Simulation summary

* ScMgRh4In2 (P4/mmm): r2SCAN ρλ along the worst axis 24.0 ×10⁻¹⁶ Ω m²